{"formula": "hafnon (hafnium silicate)", "case": "B substituting for O", "xc": "HSE06", "distance from the B atom to its nearest neighbour, Si (charge -3) [Å]": 1.79, "displacement of the B atom from the lattice site (charge -3) [Å]": 0.33}
{"formula": "ordered Ge0.25Si0.75", "sg": "#115", "case": "B at an interstitial site, alloy with an ordered atomic arrangement", "xc": "r²SCAN", "remark": "this charge state isn't settled", "distance from the B atom to its nearest neighbour, Si (charge -1) [Å]": 1.98}
{"formula": "diamond cubic silicon", "sg": "#227", "case": "B at an interstitial site", "xc": "DD-RSH-CAM", "remark": "the guest may have taken a host atom's site", "distance from the B atom to its nearest neighbour, Si (charge +1) [Å]": 2.05}